DFT results

r²SCAN run on rhombohedral Sr2LaBiO6 (R-3, No. 148) (remark: without LO-TO splitting) finished: maximum zone-center phonon frequency (no LO-TO splitting) = 638 cm-1
PBEsol run on rhombohedral ZnRhF6 (R-3, No. 148), +0.8% isotropic strain within the (0001) plane finished: net spin moment = 0.12 μB/atom